Simulation summary

GGA-PBEsol run on Ta2GaC MAX phase in P63/mmc, Ge substituting for C, 1 in 8 finished: density of electronic states g(E) within roughly 0.4 eV on either side of the Fermi level = 0.398 states/eV per atom
r2SCAN+SOC run on Y₄SnBi₂ in No. 122, Al incorporated on the Sn sublattice, site fraction 1/4 finished: density of electronic states g(E) within roughly 0.4 eV on either side of the Fermi level = 0.837 states/eV per atom